With HSE06@PBE, we obtain for a sheet of Bi2Se2Te (-1% biaxial strain in its plane) an IP of 6.22 eV. Calculations on a 2D slab of InSbTe3 with PBE+D3 (remark: doubtful) yield an IP of 4.87 eV. Calculations on a sheet of Sn2S3Se (+3% biaxial strain in its plane) with rSCAN (remark: doubtful) yield an IP of 6.83 eV. Calculations on a 2D slab of MoSSe (biaxial strain ε∥ = -1%) with PBE (remark: doubtful) yield an IP of 5.19 eV.